Simulation summary

We ran r2SCAN-D4//ωB97X-D3(BJ) on the dissociative (e,2e) ionization of gas-phase Rh(N2) to Rh⁺ and neutral N2 (remark: not checked against measurements; an atom's spin-orbit lowering may be too small) and found that its thermochemical onset at 0 K is 8.73 eV.